With HSE12s, we obtain for Cu2Au (Immm) a mean density of states in a window of roughly ±0.2 eV centred on E_F of 0.209 states/eV per atom and a Fermi-surface average of v_F of 12.47 10⁵ m/s.